Compound  Space group  System  Theory  Remark  Result
a-InGaZnO₄ (6.9 OH/nm²)  -  band of the Ga-O stretch of OH bonded to Ga (mixed with the motion of the slab's own bonds; the higher in wavenumber of 2 such; one mode per cell) at the reacting site after the step O-H* + AlMe3 → O-AlMe2* + CH4, supercell cross-section 1.2 nm²  rev-vdW-DF2  one small patch, and a learned potential made the glass; the product may have lower forms  mean bond distance of the stretching bonds 1.804 angstrom
alpha-quartz SiO2  P3221  Al on Si's site next to interstitial K, charge +1, spin 1/2, about C1 symmetry, nucleus: O with 1 Si at 1.63 Å, 1 Al at 1.75 Å and 1 K at 2.87 Å, 2.37 Å from the atom with the most spin  r²SCAN on HSE06 geometries  HSE06, which gave the structure, may spread the hole too far; in a test radical the isotropic part was over 25% off the all-electron value  a_iso(¹⁷O) -47.3 MHz; ¹⁷O dipolar hyperfine coupling T (A∥ = a_iso + 2T) -55.6 MHz
amorphous Ga-Zn-O with Ga:Zn = 1:5  -  O atom (neighbours Ga at 1.88 Å (which has 4 O), Ga at 1.93 Å (3 O), Zn at 2.07 Å (4 O), Zn at 2.09 Å (4 O); 3.27 Å from the defect) at an O vacancy holding one H (charge 0; as H on metal; the missing O was bonded to 1 Ga and 2 Zn; nearest metals Ga at 1.8 Å, Zn at 1.9 Å, Zn at 1.9 Å, Zn at 3.2 Å and Zn at 3.3 Å)  DFT (r2SCAN)  not checked against measurements; a learned potential made the glass; it may ionize in a larger cell; this form is never the stable one in HSE06  isotropic component of the ¹⁷O hyperfine tensor -101 MHz; ¹⁷O hyperfine principal value (smallest in magnitude) -91.0 MHz; intermediate-magnitude principal component of the oxygen-17 hyperfine interaction -92.0 MHz; ¹⁷O HFC tensor principal value of greatest magnitude -120 MHz
HfSiO4  I41/amd  B on Si's site next to a vacancy of O, charge +2, spin 1/2, about Cs symmetry, nucleus: B with 3 O at 1.34 to 1.41 Å, part of the defect, 1.41 Å from the atom with the most spin  hybrid DFT (HSE06)  -  ¹¹B quadrupolar coupling constant C_Q 3.16 MHz; η 0.52; Voronoi spin population of the atom -0.018 electrons; spin-up minus spin-down s occupation in the atom's PAW sphere -0.006 electrons; p-projected spin magnetization within the atom's PAW sphere -0.017 electrons
gaseous Sb(NHMe)3  -  name: tris(methylamido)antimony  G0W0@ωB97X-D3(BJ)//ωB97X-D3(BJ)  not checked against measurements  binding energy of occupied level 8 counted down from the HOMO, degenerate levels counted once 13.7 eV; binding energy of occupied level 9 counted down from the HOMO, degenerate levels counted once 14.1 eV; binding energy of occupied level 10 counted down from the HOMO, degenerate levels counted once 14.5 eV; binding energy of occupied level 11 counted down from the HOMO, degenerate levels counted once 14.8 eV; binding energy of occupied level 12 counted down from the HOMO, degenerate levels counted once 15.5 eV; binding energy of occupied level 13 counted down from the HOMO, degenerate levels counted once 16.2 eV
gaseous GaH2(NH3)  -  name: amminedihydridogallium  binary-encounter-Bethe (BEB) theory on G0W0 levels//ωB97X-D3(BJ)  not checked against measurements  total electron impact ionisation cross-section at 50 eV 7.82 Å²; total electron impact ionisation cross-section at 70 eV 8.03 Å²; total electron impact ionisation cross-section at 100 eV 7.69 Å²; total electron impact ionisation cross-section at 200 eV 6.15 Å²; total electron impact ionisation cross-section at 500 eV 3.79 Å²; total electron impact ionisation cross-section at 1000 eV 2.39 Å²
Ti at the Σ11 (332)[11̄0] symmetric tilt grain boundary in fcc Al  -  dopant on Al site, 2.67 dopant atoms/nm²  DFT (r2SCAN)  -  d_min(Ti-Al) 2.73 angstrom; closest Ti-Ti approach 2.82 angstrom; expansion normal to the boundary relative to the clean boundary -0.04 angstrom
reaction Co(tmeda)Cl2* → Co(tmeda)Cl* + Cl* on Si-terminated CoSi2(111) precovered with 2.7 N(CH3)2 per nm²  -  1.49 nm² cell, tmeda: tetramethylethylenediamine  optB88-vdW//rev-vdW-DF2  the same calculation in rev-vdW-DF2 missed its lab check on clean surfaces' barriers; only an estimate, as no saddle converged  transition-state level on the energy profile, with the gas-phase reactant as zero -1.92 eV